Formula & Symmetry & System & experimental value & Functional & Remark & Work function [eV] \\
\hline
CoTe$_{2}$ & P$\bar{3}$m1, #164 & sheet, 1-layer slab & - & vdW-DF-C09 & - & 4.8 \\
(0001) MgCuO3 surface & R-3, #148 & film thickness 18.2 Å & - & PBE & - & 7.2 \\
Cd & Fm$\bar{3}$m, #225 & (001) surface plane, d$_{slab}$ = 11.3 Å & Cd (P63/mmc): work function 4.22 eV (polycrystal or average over low-index faces) & PBE & - & 4.1 \\
fluorite-type ScH$_{2}$ & - & (110) surface plane, d$_{slab}$ = 5.0 Å & - & PBEsol & - & 2.3 \\
CaCO & I4mm, #107 & (100) surface plane, d$_{slab}$ = 9.0 Å & - & PBE+D3 & - & 2.6 \\
SnBi & - & (001) film, approximately 10 Å thick, with Zn on the outermost Sn sites & - & PBEsol & - & 4.0 \\
TiPtNiAl3 & Amm2 & (010) surface, 3.9 Å film & - & PBEsol & - & 4.3 \\
Zr$_{2}$S$_{2}$SeTe & - & neutral Te-on-Se antisite defect in a sheet, periodic cell with 36 atoms & - & BLYP & doubtful & 4.7 \\
Na$_{2}$Au & I4/mcm, #140 & (101) surface plane, d$_{slab}$ = 4.3 Å & - & LDA & - & 3.1 \\
TiVSi$_{2}$ & Immm, #71 & (100) surface plane, d$_{slab}$ = 6.8 Å & - & r2SCAN & - & 4.0 \\
CrSi$_{2}$ & I4/mmm, #139 & (110) surface plane, d$_{slab}$ = 10.8 Å & CrSi2 (C40, P6222): work function 3.9 eV & PBEsol & doubtful & 4.3 \\
CaHfIrZn & F$\bar{4}$3m, #216 & (110) surface plane, d$_{slab}$ = 7.0 Å & - & PBEsol & - & 3.6 \\